Calculated properties

PET-OMat-S (machine-learned potential) predicts that the (110) face of Cu2LaF6 (space group No. 12) (d_slab = 11.1 Å) has a surface energy γ of 0.3 J/m2.
r2SCAN predicts that the (110) face of In3Hf2Mg (space group No. 123) (d_slab = 6.6 Å) has an avg. NN distance rNN of 3.084 Å, an extent of the slab's atomic coordinates along the surface normal of 4.737 Å and a min. internuclear distance of 3.012 Å.
SOGGA predicts that a (010)-oriented film of LaAcS4 (thickness t ≈ 8 Å (ordered-cell indices)) has an electron affinity of 2.8 eV.
r2SCAN+D3(BJ) gives Sc5S2 (space group No. 15) a D(E) averaged from about 0.4 eV below to about 0.4 eV above EF of 0.907 states/eV per atom.
PBEsol gives S substituting for O (site 2 of 4) in Ba4Ti3O10 (space group Fmm2) (1 in 20) a substitution energy of 2.2 eV.
HISS gives Sn substituting for Si (4-fold site) in ScPt2Si2 (space group P4/nmm) (1 in 16) a D(E) averaged from about 0.4 eV below to about 0.4 eV above EF of 0.299 states/eV per atom.
PBEsol gives the (110) face of Ga3PdSc4 (space group No. 123) (d_slab = 9.4 Å) a surface energy γ of 1.4 J/m2.
HSE06 predicts that Cd incorporated on the Ir sublattice (Cd_Ir) in Al3Ir (space group No. 194) (12.5% Cd substitution) has a D(E) averaged from about 0.4 eV below to about 0.4 eV above EF of 0.236 states/eV per atom.
HSE12s predicts that the (110) surface of CaMgAuAl (space group C2/m) (8.1 Å film) has a calculated Eg of 0.0 eV.
r2SCAN predicts that the (11-20) face of CoLa2Ba (space group No. 166) (d_slab = 6.0 Å) has a D(E) averaged from about 0.2 eV below to about 0.2 eV above EF of 1.084 states/eV per atom.
HSE06 predicts that a neutral interstitial B atom (B_i) in In7Au2Ba3 (space group No. 12) (36-atom simulation cell) has a D(E) averaged from about 0.4 eV below to about 0.4 eV above EF of 0.376 states/eV per atom.
r2SCAN+rVV10 predicts that an atomically thin sheet of Sn2O3 (ditin trioxide) (space group No. 148) (1-layer-thick film) has an electron affinity of 2.5 eV.
WC gives GaAu2Mn (space group No. 225) a D(E) averaged from about 0.2 eV below to about 0.2 eV above EF of 0.396 states/eV per atom, an average electron speed at the Fermi level of 7.984 10⁵ m/s, a spin polarisation near the Fermi level of -22.07 % and a largest local spin magnetic moment μ_spin of 3.977 Bohr magnetons.
BEEF-vdW gives Mo substituting for V in MgVO3 (space group Cmcm) (1 in 6) (remark: doubtful: it includes the strain energy of another functional's geometry) a substitution energy of 2.6 eV.
HISS predicts that Cu2CoBr4 (space group I-42m) has a calculated Eg of 3.6 eV.
PET-OMat-S (machine-learned potential) gives Sb incorporated on the Pb sublattice (Sb_Pb) (site 3 of 3) in TiHf3Pb4O12 (space group No. 6) (1 out of 8) a substitution energy of 0.6 eV.
PBEsol predicts that In incorporated on the Mg sublattice (In_Mg) (site 3 of 3) in Hf3Mg5 (space group No. 123) (1 out of 20) (remark: doubtful) has a substitution energy of -0.4 eV.
r2SCAN gives the (010) face of Sn2Ni2Sr2N (space group No. 12) (d_slab = 8.3 Å) a surface energy γ of 1.1 J/m2.
HSE06 gives Cu substituting for Co (next to 12 Co) in IrCo7 (space group Fm-3m) (1 in 28) a D(E) averaged from about 0.4 eV below to about 0.4 eV above EF of 0.244 states/eV per atom, a spin polarisation near the Fermi level of -38.30 %, a total spin magnetic moment of the cell of 58.05 Bohr magnetons and a largest local spin magnetic moment μ_spin of 2.112 Bohr magnetons.
PBEsol+DMFT gives the (010) face of Ni3Pd2GeSi3 (space group No. 38) (d_slab = 5.4 Å) a calculated Eg of 0.0 eV.
HSE06 gives ZrMg3 (space group No. 194) a D(E) averaged from about 0.4 eV below to about 0.4 eV above EF of 0.465 states/eV per atom.
HSE06 predicts that the (110) face of ZnIr3Ru2 (space group No. 123) (d_slab = 5.7 Å) has a workfunction of 5.0 eV.
r2SCAN predicts that the (100) face of ordered In0.75Ga0.25P (space group No. 121) (d_slab = 5.8 Å) has a valence band maximum below the vacuum level of 5.4 eV.
r2SCAN+rVV10 predicts that CdAg2SiS2Se2 (space group No. 42) has a mean atomic volume of 24 A^3/atom.
r2SCAN gives Ru3Ti2Y (space group No. 123) a formation enthalpy of -0.6 eV/atom.
HSE06 gives the (110) face of Ga2MgGeO6 (space group No. 15) (d_slab = 12.9 Å) an electron affinity of 4.4 eV.
HSE06 gives the (0001) face of Rh3V (space group No. 194) (d_slab = 12.8 Å) a workfunction of 5.1 eV.
vdW-DF-C09 gives a neutral W vacancy (V_W) in RuWHfC (space group No. 187) (relative to the pure elements, supercell of 32 atoms) (remark: doubtful: it includes the strain energy of another functional's geometry) an E_form of 4.0 eV.
r2SCAN gives ordered CdS0.4Te0.6 (space group No. 44) a calculated Eg of 0.8 eV.
r2SCAN gives a (100)-oriented film of GaPd2Mn (t_film ≈ 8 Å, surface ∥ parent {110}_tet, Al replacing the outermost Ga) a largest local spin magnetic moment μ_spin of 4.507 Bohr magnetons.
BEEF-vdW predicts that a neutral In vacancy (V_In) (site 5 of 6) in Ga2In6P3As5 (space group No. 1) (relative to the pure elements, supercell of 32 atoms) (remark: doubtful: it includes the strain energy of another functional's geometry) has an E_form of 2.9 eV.
PBEsol gives the (110) face of RuV2Ta (space group No. 216) (d_slab = 6.5 Å) a D(E) averaged from about 0.2 eV below to about 0.2 eV above EF of 1.238 states/eV per atom.